Computed values

Crystal & Symmetry & Case & Functional & Remark & Result & experiment \\
\hline
Mg3PdAl3Ge2 & P-62m & - & PBEsol & - & density of states within about 0.2 eV of the Fermi level 0.191 states/eV per atom; shear modulus (Hill average) 42.41 GPa; Young's modulus (Hill average) 108.4 GPa; elastic constant C11 141.4 GPa; elastic constant C12 50.46 GPa; elastic constant C13 54.61 GPa & - \\
TaNbWMo & I4/mmm & -1% biaxial strain in the (001) plane & HSE06 & - & volume 16.4 Å³/atom & - \\
Pb2HgSTe2 & P-3m1 & - & HSE06 & doubtful: it includes the strain energy of another functional's geometry & formation energy -0.32 eV/atom & - \\
In3Ga2B2P7 & R3m & - & PET-OMat-S (machine-learned potential) & - & elastic constant C44 40.85 GPa; Poisson's ratio (Hill average) 0.276; Vickers hardness (empirical estimate) 5.866 GPa; longitudinal speed of sound in a polycrystal 5.472 km/s; transverse speed of sound in a polycrystal 3.042 km/s; elastic Debye temperature 369.1 K & - \\
YNiCuZn & R3m & - & LDA & - & density of states within about 0.2 eV of the Fermi level 0.571 states/eV per atom; mean Fermi velocity 5.102 10⁵ m/s & - \\
Co5Al2 & R-3m & - & SevenNet-0 (machine-learned potential) & - & volume 11.4 Å³/atom & - \\
CuPtAl2 & Cmmm & on the lattice of IrPtAl2 & WC & - & calculated band gap 0.00 eV & - \\
Ga2Se5 & C2/m & - & r2SCAN+D4 & - & volume 25.0 Å³/atom & - \\
CaRhP & I4_1md & - & PBEsol & without LO-TO splitting & highest zone-center phonon 372 cm-1 & - \\
Sc2Co3Ir3B4 & Cmmm & - & r²SCAN & doubtful: the cell and its end members may not have kept one structure & energy of mixing from ScIr3B2 and ScCo3B2 in the P6/mmm structure 3.518 meV/atom & - \\
In4N3As & P3m1 & - & BEEF-vdW & - & volume 19.2 Å³/atom & - \\
Mg2Zn2SeS3 & C2 & - & r²SCAN & - & mean distance from Se to its 4 nearest neighbours 2.498 Å; mean distance from S to its 4 nearest neighbours 2.400 Å & - \\
V2WIn & P4/mmm & on the lattice of Ti2WIn & r²SCAN & doubtful & lowest optical phonon at the zone centre (negative if imaginary) 100.3 cm⁻¹ & - \\
NaO2Cl & Cmcm & - & r²SCAN & - & density 2.490 g/cm³; mean distance to the nearest neighbour 1.773 Å; lattice constant a 5.672 Å; lattice constant b 6.448 Å; lattice constant c 6.596 Å; mean distance from the Na site to its 8 nearest neighbours 2.822 Å & NaO2Cl (C2/c): density 2.468 g/cm³ \\
Zn2SiSeS3 & P1 & - & PET-OMAD-S (machine-learned potential) & - & volume 20.2 Å³/atom & - \\
BaMn2Bi2 & I4/mmm & at 1.5 GPa & BEEF-vdW & - & calculated band gap 0.21 eV & - \\